Computed values

Q: What does r²SCAN+rVV10 give for a loss peak (mostly the antisymmetric N-H stretch of weakly hydrogen-bonded NH2 bonded to Si) in the infrared difference spectrum (after less before, reacting groups only, field normal to the surface, 20 cm-1 line width) of the step N-H* + SiPh(OMe)3 → N-SiPh(OMe)2* + MeOH on (0001)-oriented β-Si3N4 with 6.0 NH2 and 6.0 NH surface species per nm² (1.5 nm² cell) (remark: not checked against measurements; the product may have lower forms)?
A: The infrared intensity lost (per cell, as that of one line of the same height) is 7.4 km/mol.

Q: What does r²SCAN+rVV10 give for a loss peak (mostly the O-H stretch of hydrogen-bonded OH bonded to Si; the lower in wavenumber of 2 such) in the infrared difference spectrum (after less before, reacting groups only, field normal to the surface, 20 cm-1 line width) of the step Hf-O-H* + SiH(NMe2)3 → Hf-O-SiH(NMe2)2* + HNMe2 (earlier: HfCl4 binds at O-H and loses Cl as HCl, then H2O replaces the grafted group's Cl with OH, releasing HCl (three times)) on (101) surface of α-cristobalite SiO2 with 4.9 Q³ silanols/nm² (1.6 nm² cell) (remark: not checked against measurements; the product may have lower forms)?
A: The infrared intensity lost (per cell, as that of one line of the same height) is 67 km/mol.